Compound, Space group, System, Theory, Remark, log10 of the vacancy concentration per host atom required to trap 50% of the He at 100 °C, log10 of the vacancy concentration per host atom required to trap 50% of the He at 400 °C, log10 of the vacancy concentration per host atom required to trap 50% of the He at 800 °C
TiN, Fm-3m, V_Ti–He complex, r2SCAN+rVV10 on rescaled r2SCAN geometries, not checked against measurements, -54.8, -30.5, -19.3
Cu, Fm-3m, He trapped at a vacancy, DFT (r2SCAN), not checked against measurements, -34.9, -19.2, -11.9